First-principles data

formula, case, method, remark, result
amorphous SiO2 (4.1 OH/nm²), "etch step (*O)3Si(OH) + HF(g) → (*O)3SiF + H2O(g) (HF replacing OH), starting geometry around one Si atom: Si-O bonds of 1.60, 1.63, 1.64 and 1.64 Å, in a cell of 1.45 nm²", HSE06-D3(BJ)//r2SCAN+rVV10, "r2SCAN+rVV10 missed its lab check on barriers; one patch of a glass that a learned potential made; one site of one small amorphous model; the surface is metastable, as it has a lower form", intrinsic barrier from the adsorbed state 1.33 eV; saddle-point energy relative to the separated reactants 0.80 eV; reverse barrier from the adsorbed products 1.22 eV
"(010)-oriented β-Ga2O3 with a hydroxylated surface, 5.8 terminal and 5.8 bridge-bonded OH per nm²", "reaction O-H* + ZrCl4 → O-ZrCl3* + HCl (first ligand exchange), in-plane supercell area 1.37 nm²", ωB97M-V//r2SCAN+rVV10, r2SCAN+rVV10 missed its lab check on barriers; other bonds change too, "forward reaction barrier from the adsorbed state 0.96 eV; ΔE_TS with reactants at infinite separation as reference -1.61 eV; reverse barrier from the adsorbed products 0.40 eV; maximum uphill energy along the full pathway through desorption, from any state to any later one 0.96 eV"
wurtzite CoO(0001) with 5.7 bridging OH per nm² (a model of cobalt's native oxide), "reaction MoCl5 → MoCl4* + Cl* at a full inhibitor layer of acetic acid (bound by AcOH + OH* → C2H3O2* + H2O; 5.7 per nm²), 1.40 nm² cell", r2SCAN+rVV10, "not checked against measurements; a higher saddle may lie on the way; from a constrained structure, not a true saddle; its electronic state is in doubt; the adsorbed precursor is ionized, so this holds only at about one per cell; the constraint may raise the top", transition-state energy relative to the adsorbed state 2.41 eV
amorphous Si3N4 functionalized with NH2 (4.3/nm²) and NH (4.3/nm²), "etch step (*N)3Si(NH2) + H2O(g) → (*N)3Si(OH) + NH3(g) (H2O replacing NH2), initial coordination shell of the reacting Si: 4 N at 1.72, 1.75, 1.77 and 1.77 Å, scissile bond 1.72 Å, supercell area 1.16 nm²", HSE06-D3(BJ)//r2SCAN+rVV10, "r2SCAN+rVV10 missed its lab check on barriers; its edge-sharing tetrahedra may be unusually reactive; one patch of a glass that a learned potential made; one site of one small amorphous model; the surface is metastable, as it has a lower form", ΔE‡ relative to the adsorbed reactants 1.68 eV; saddle-point energy relative to the separated-reactant asymptote 0.97 eV; reverse barrier from the adsorbed products 1.70 eV
GaF3(01-12) at its fivefold site, "ligand transfer F* + AlCl(CH3)2 → Cl* + AlF(CH3)2, which hands Cl to a top Ga atom (originally bonded to 5 F), 2.01 nm² slab cell", rev-vdW-DF2//r2SCAN+rVV10, r2SCAN+rVV10 missed its lab check on barriers; no saddle was found; the ligand ends on another atom, intrinsic barrier from the adsorbed state 1.52 eV
"amorphous Si2N2O surface terminated with 1.7 NH2, 3.4 OH and 3.4 NH groups per nm²", "reaction N-H* + HfCp(NMe2)3 → N-Hf(C5H5)(NMe2)2* + HNMe2 (HfCp(NMe2)3 = (cyclopentadienyl)tris(dimethylamido)hafnium), in-plane cell area 1.18 nm²", rev-vdW-DF2//r2SCAN+rVV10, r2SCAN+rVV10 missed its lab check on barriers; a lower path may exist; its edge-sharing tetrahedra may be unusually reactive; one patch of a glass that a learned potential made; the slab has a lower form, transition-state energy relative to the adsorbed state 0.65 eV; ΔE‡ relative to the separated reactants -0.22 eV
bare Mo(110) facet, "reaction AlHMe2 → AlMe2* + H* (dissociative adsorption), in-plane supercell area 1.12 nm²", rev-vdW-DF2//r2SCAN+rVV10, r2SCAN+rVV10 missed its lab check on barriers; a barrierless path may exist, forward reaction barrier from the adsorbed state 0.08 eV; ΔE_TS with reactants at infinite separation as reference -2.48 eV; backward reaction barrier 0.12 eV
"clean, 2×1-reconstructed three-layer Ge film on Si(001)", "reaction Ge2H6(g) → GeH3* + GeH3* (dissociative adsorption; the two halves go to facing atoms of two dimer rows) at whichever two nearby dimer atoms give the lowest path (bare Ge and bare Ge), in-plane supercell area 2.36 nm²", r2SCAN+rVV10, this method missed its lab check on barriers, forward reaction barrier from the adsorbed state 0.62 eV; ΔE_TS with reactants at infinite separation as reference 0.03 eV; backward reaction barrier 1.48 eV; effective energy barrier (largest climb from any state to any later state on the path) 0.62 eV
"Ru (0001), bare", "reaction SiMe2(C2H4CF3)(NMe2) → SiMe2(C2H4CF3)* + NMe2* (SiMe2(C2H4CF3)(NMe2) = (dimethylamino)dimethyl(3,3,3-trifluoropropyl)silane), in-plane cell area 1.01 nm²", optB88-vdW//r2SCAN+rVV10, r2SCAN+rVV10 missed its lab check on barriers; crowded by its periodic images, transition-state energy relative to the adsorbed state 1.18 eV; ΔE‡ relative to the separated reactants -0.18 eV
OH-terminated amorphous Al2O3 (7.2 OH nm⁻²), "reaction O-H* + SiH2Cl2 → O-SiH2Cl* + HCl, in-plane cell area 1.11 nm²", HSE06-D3(BJ)//r2SCAN+rVV10, r2SCAN+rVV10 missed its lab check on barriers; includes a surface proton's move; one patch of a glass that a learned potential made; other bonds change too; the saddle covers only part of the step; the slab has a lower form, transition-state energy relative to the adsorbed state 0.20 eV
otherwise Cl-covered Ge(001)-2×1, "reaction PH3(g) → PH2* + H* (dissociative adsorption) at the two atoms of one dimer (bare Ge and bare Ge), 2.56 nm² cell", HSE06-D3(BJ)//r2SCAN+rVV10, r2SCAN+rVV10 missed its lab check on barriers, forward reaction barrier from the adsorbed state 1.14 eV; ΔE_TS with reactants at infinite separation as reference -0.48 eV; backward reaction barrier 1.35 eV
"Si(100)-(2×1), with one F on each dimer atom", "etch step Cl2(g) → Cl (on a further Si) + Cl (on a further Si), with the surface's Si-Si parted (the first reaction of Cl2 near the Si-Si back bond of (*Si)SiF3; once the site has reacted with 2 F2), 1.18 nm² cell", rev-vdW-DF2//r2SCAN+rVV10, r2SCAN+rVV10 missed its lab check on barriers; a lower path may exist; another bond may react more easily, "ΔE‡ relative to the adsorbed reactants 0.40 eV; saddle-point energy relative to the separated-reactant asymptote 0.18 eV; ΔE‡_rev 3.59 eV; overall reaction barrier, taken as the greatest climb from any state to one after it 0.40 eV"
TiN(100) (clean surface), "reaction [C4H10O3P]* + Ru(chd)(CO)3 → [C4H10O3P]Ru(chd)(CO)2* + CO (Ru(chd)(CO)3 = tricarbonyl(1,3-cyclohexadiene)ruthenium) at a full inhibitor layer of butylphosphonic acid (bound by BuPO3H2 → PC4H10O3* + ½ H2; 5.6 per nm²), in-plane cell area 1.78 nm²", optB88-vdW//r2SCAN+rVV10, "not checked against measurements; from a constrained structure, not a true saddle; its electronic state is in doubt", transition-state energy relative to the adsorbed state 8.20 eV
OH-terminated amorphous HfO2 (6.7 OH nm⁻²), "reaction C3H7O* → C3H6 + O* + H* at a full inhibitor layer of isopropanol (bound by iPrOH + OH* → C3H7O* + H2O; 5.0 per nm²), in-plane cell area 1.19 nm²", rev-vdW-DF2//r2SCAN+rVV10, r2SCAN+rVV10 missed its lab check on layers' densities and losses; a lower path may exist; one patch of a glass that a learned potential made, activation energy 1.77 eV
clean mixed-dimer GaP(001)-(2×4) surface, "reaction SiH4(g) → SiH3* + H* (dissociative adsorption; SiH3 goes to the P atom and H to the Ga atom) at the two atoms of one dimer (bare Ga and bare P), in-plane supercell area 2.36 nm²", ωB97M-V//r2SCAN+rVV10, r2SCAN+rVV10 missed its lab check on barriers, forward reaction barrier from the adsorbed state 0.81 eV; ΔE_TS with reactants at infinite separation as reference 0.56 eV; backward reaction barrier 1.46 eV; effective energy barrier (largest climb from any state to any later state on the path) 0.81 eV
clean InP(110), "reaction Ga(C2H5)3(g) → Ga(C2H5)2* + C2H5* (dissociative adsorption; Ga(C2H5)2 goes to the P atom and C2H5 to the In atom) at two top atoms that surface each other across a trough (bare In and bare P), 1.47 nm² cell", RPBE//r2SCAN+rVV10, r2SCAN+rVV10 missed its lab check on barriers, forward reaction barrier from the adsorbed state 0.19 eV; ΔE_TS with reactants at infinite separation as reference 0.19 eV; backward reaction barrier 0.10 eV
otherwise H-covered In0.25Ga0.75N(0001), "reaction NH3(g) + CH3* → NH2* + CH4(g) (exchange with a surface group; the molecule's H atom bonds to the surface group's C atom, and the rest of the molecule stays on the surface) at a surface Ga atom, H on three top atoms in four, a neighbouring Ga bears H, 1.11 nm² cell", rev-vdW-DF2//r2SCAN+rVV10, not checked against measurements; one random arrangement of the alloy, forward reaction barrier from the adsorbed state 1.41 eV; ΔE_TS with reactants at infinite separation as reference -0.14 eV; reverse barrier from the adsorbed products 0.43 eV
AlN(0001) with 75% of the surface Al atoms bearing NH2 and 25% bearing NH3, "reaction N-H* + Ru(chd)(CO)3 → N-Ru(CO)3(chd·H)* (with further changes of bonds; Ru(chd)(CO)3 = tricarbonyl(1,3-cyclohexadiene)ruthenium), in-plane cell area 1.00 nm²", optB88-vdW//r2SCAN+rVV10, r2SCAN+rVV10 missed its lab check on barriers; the polar slab has an unscreened field, transition-state energy relative to the adsorbed state 2.57 eV; ΔE‡ relative to the separated reactants 1.85 eV
bare W(110), "reaction CH3SO3* → CH3* + SO2* + O* at a full inhibitor layer of methanesulfonic acid (bound by MeSO3H → CH3SO3* + ½ H2; 6.1 per nm²), 1.48 nm² cell", RPBE//r2SCAN+rVV10, r2SCAN+rVV10 missed its lab check on layers' densities and losses; other bonds change too, activation energy 1.64 eV; highest barrier measured from an on-path minimum 3.00 eV
disordered RuO2 on Ru(0001) with an OH density of 3.8 nm⁻² (ruthenium native-oxide model), "reaction SiMe2(NMe2)2 → SiMe2(NMe2)* + NMe2* (SiMe2(NMe2)2 = bis(dimethylamino)dimethylsilane), in-plane cell area 1.57 nm²", optB88-vdW//r2SCAN+rVV10, r2SCAN+rVV10 missed its lab check on barriers; includes a change of the surface's moments; includes a rearrangement of the surface; its electronic state is in doubt; one patch of a glass that a learned potential made, transition-state energy relative to the adsorbed state 1.18 eV
"Cu (111), bare", "reaction [C4H6O2]H* + RuO4 → [C4H6O2]ORuO2(OH)* at a full inhibitor layer of butanoic acid (bound by nPrCOOH → C4H7O2* + ½ H2; 6.1 per nm²), in-plane cell area 1.48 nm²", optB88-vdW//r2SCAN+rVV10, "not checked against measurements; an unconfirmed saddle; the adsorbed precursor is ionized, so this holds only at about one per cell", transition-state energy relative to the adsorbed state 1.30 eV
otherwise hydrogen-terminated GaN(0001) surface with one substitutional indium atom on the nearest same-sublattice top-layer site not bonded to the reaction site, "reaction NH3(g) + CH3* → NH2* + CH4(g) (exchange with a surface group; the molecule's H atom bonds to the surface group's C atom, and the rest of the molecule stays on the surface) at a surface Ga atom, 3/4 ML H, with an H-terminated Ga neighbour, 1.05 nm² supercell", ωB97M-V//r2SCAN+rVV10, not checked against measurements, forward reaction barrier from the adsorbed state 1.68 eV; ΔE_TS with reactants at infinite separation as reference -0.28 eV; reverse barrier from the adsorbed products 0.38 eV
hydrogenated a-SiC containing 42 atom % H (Si40C44H60 supercell), "reaction Si-Si + HCl → Si-Cl + H-Si of one molecule with one Si-Si bond, at the bond giving the lowest saddle point located", PBE0-D3(BJ) on r2SCAN+rVV10 geometries, "barely checked against measurements; the glass is a bond-switching model; probably about 0.2 eV too low, to judge by coupled cluster on molecules", barrier height from the molecule's lowest-energy configuration adjacent to the bond 0.66 eV
amorphous InGaZnO4 (6.9 OH/nm²), "etch step *In + *OH + HF(g) + NH3(g) → *In-F + H2O(g) + NH3(g) (HF turning OH into H2O, with NH3 as the proton's relay, with its F going to In), 1.16 nm² slab cell", r2SCAN+rVV10, "not checked against measurements; a barrierless path may exist; a higher saddle may lie on the way; one patch of a glass that a learned potential made; the saddle covers only a later part of the step; the surface is metastable, as it has a lower form", activation energy from the initial state 0.04 eV; saddle-point energy relative to the separated reactants -1.75 eV
OH-terminated amorphous TiO2 (4.1 OH nm⁻²), "reaction O-H* + HfI4 → O-HfI3* + HI, in-plane cell area 1.46 nm²", optB88-vdW//r2SCAN+rVV10, r2SCAN+rVV10 missed its lab check on barriers; one patch of a glass that a learned potential made, transition-state energy relative to the adsorbed state 0.54 eV; ΔE‡ relative to the separated reactants -1.56 eV